Computed values

Task: estimate the vdW-DF result for a neutral indium-on-gallium antisite (In_{Ga}) (site 2 of 2) in Al3Ga2InN6 [No. 8] (supercell size: 36 atoms).
Answer: theoretical width of the largest electronic gap close to EF 2.233 eV and theoretical HOMO-LUMO energy gap ΔEHL 2.233 eV